Simulation summary

GaEt3 adsorbed on bare θ-TaN(0001), ending in Ta, coverage 1.12 per nm², intact; r2SCAN+rVV10 (remark: this method missed its lab check; the surface is metastable, as it has a lower form; at best metastable, as a reacted form is lower in r2SCAN+rVV10); electronic adsorption energy ΔE_ads, exothermic negative -3.02 eV
HfI4 on H-terminated Si(111), all top-layer Si dangling bonds capped by H, coverage 0.87 per nm², intact; ωB97M-V//r2SCAN+rVV10 (remark: not checked against measurements); electronic adsorption energy ΔE_ads, exothermic negative -0.55 eV
CH3COOH(ads) on clean Ni(100), coverage 1.04 per nm², intact; vdW-DF2 (remark: the same calculation in r2SCAN+rVV10 missed its lab check); electronic adsorption energy ΔE_ads, exothermic negative -0.24 eV
AlH3(N(CH3)3) adsorbed on Ir(111) precovered with 2.5 Me-amd per nm², 1.61 nm² cell, Me-amd: N,N'-dimethylacetamidinate; rev-vdW-DF2 (remark: this method missed its lab check on clean surfaces; it may split as it lands); adsorbate binding energy (negative = attractive) -3.44 eV